DFT results

When a complex of F incorporated on the O sublattice and Ge incorporated on the Si sublattice in quartz (SiO2) (P3221) (lowest-energy configuration for each charge state) is calculated with r2SCAN (remark: not checked against measurements), the transition level above valence band (+1/0) is 3.16 eV, the pressure coefficient of the transition level's height above the valence band (+1/0) is 126 meV/GPa and the pressure coefficient of the transition level's depth below the conduction band (+1/0) is -33 meV/GPa.

When Ga on Si's site next to Te on Si's site in diamond cubic Si (Fd-3m) (in its lowest form at each charge) is calculated with HSE06, the transition level above valence band (+1/0) is 1.08 eV, the pressure coefficient of the transition level's height above the valence band (+1/0) is -11 meV/GPa and the pressure coefficient of the transition level's depth below the conduction band (+1/0) is -7 meV/GPa.